| compound | symmetry | theory | average Bader volume of Sr [Å^3] | average Bader volume of Rh [Å^3] | average Bader volume of Ga [Å^3] |
|---|---|---|---|---|---|
| Sr2RhGa3 | P63/mmc | r²SCAN | 18.8 | 24.2 | 22.1 |